Calculated properties

ωB97M-V/SMD//B3LYP-D4 run on the second transition state in the aqueous oxidation of the In-As bond of In(OH)2(H2O)-AsH2 (a cluster model of InAs) by H2O2, 1 further explicit water, etchant at 1 mol/L, multistep oxidation; at this point: In-O forms finished: In-As WBO (bond to leaving group) = 0.57, charge of the central In in Knizia's intrinsic atomic orbital scheme = 1.45 e, IAO atomic charge on the departing As atom = 0.79 e, Wiberg index for the partially formed In-O bond = 0.06